Computed values

formula; symmetry; theory; result
In3GaSe2S2; Cm; rVV10; "orientationally averaged effective hole mass (harmonic average) 0.364 m_e; Hill-averaged shear modulus G_H 16.51 GPa; Hill Young's modulus E_H 41.78 GPa; ν (Hill average) 0.265"
Ga3AlSbAs3; Amm2; SCAN+rVV10; orientationally averaged effective hole mass (harmonic average) 0.091 m_e